CdMnSeTe [R3m], +2% uniaxial strain along [0001], other dimensions held by SCAN (remark: not the ground state) => net magnetic moment 1.25 μB per atom
cubic AlNiCu2 [F-43m, cubic], same cell size and shape as Cu2NiSn by WC => net magnetic moment 0.00 μB per atom
VI3O9 [P63] by PBE+U => net magnetic moment 0.15 μB per atom
hexagonal ReMoTe4 [P-6m2, hexagonal], at a pressure of 4.5 GPa by DFT-LDA => net magnetic moment 0.00 μB per atom